DFT results

BF₃ on Si(100)-(2×1) bearing an OH–H pair on every dimer in the same-side (non-alternating) arrangement along the row, undissociated, 0.85 molecules/nm²
functional: r²SCAN+rVV10
slab deformation energy: 0.22 eV
distortion energy of the adsorbate, E_dist,ads: 1.13 eV
interaction energy of the deformed adsorbate and surface: -2.30 eV
E_c^nl contribution to E_ads: -0.19 eV
ΔE_ZPE on adsorption: 0.02 eV
highest-frequency harmonic mode of the adsorbate: 1258 cm-1

HNiPr₂ on α-cristobalite SiO₂(101) with 4.9 single silanols per nm², undissociated, 0.61 molecules/nm²
functional: r²SCAN+rVV10
slab deformation energy: 0.27 eV
distortion energy of the adsorbate, E_dist,ads: 0.03 eV
interaction energy of the deformed adsorbate and surface: -1.32 eV
E_c^nl contribution to E_ads: -0.37 eV